Calculated properties

Au₉Sn (space group C2/m), (100) surface plane, 18.6 Å slab | DFT-LDA | electron work function 5.1 eV